TiZrMoSi₆ (P2, #3) by DFT-LDA → calculated Eg 0.00 eV
Zr₂Zn₃Ga (Pmm2, #25) by SG4 → heat of formation -0.44 eV/atom
Zr2SnPtS8 (P3m1) by HLE17 → mh* (harmonic average over directions) 3.296 mₑ
InAl₃PSb₃ (R3m, #160), on the lattice of GaAl3PSb3 by r2SCAN meta-GGA → avg. NN distance rNN 2.540 Å, mean In-site bond distance (CN = 4) 2.628 Å
Sc₂Si₄O₁₁ (P1̄, #2), on the lattice of Al2Si4O11 by MACE-MPA-0+D3(BJ) (machine-learned potential) → lowest optical-branch frequency at the BZ center (negative for an imaginary mode) -173.3 cm^-1
Si₂CGe (I4̄2d, #122) by r²SCAN0 → calculated Eg 1.94 eV
SrRuNiO6 (P312) by DFT (PBEsol) (remark: without LO-TO splitting) → highest optical phonon frequency at Γ 688 cm^-1
HfSSe (P3m1), at 1.5 GPa by PET-OMAD-S+D3(BJ) (machine-learned potential) (remark: without LO-TO splitting) → highest optical phonon frequency at Γ 335 cm^-1
NaMgAs (P6̄m2, #187) by mBEEF → calculated Eg 0.51 eV
FeAl (Pm3̄m, #221) by r2SCAN meta-GGA → magnetic moment per atom 0.38 Bohr magnetons per atom
AgIn₂Ga₃S₄Se₄ (P2, #3) by PET-OMat-S (machine-learned potential) → heat of formation -0.54 eV/atom
ScAsSe (I4/mmm, #139) by r2SCAN meta-GGA → elastic modulus C44 38.28 GPa, isotropic Poisson ratio (VRH) 0.259, aggregate compressional wave velocity VP 5.318 km s⁻¹, polycrystalline transverse sound velocity 3.032 km s⁻¹, Debye temperature from elastic wave velocities 371.7 K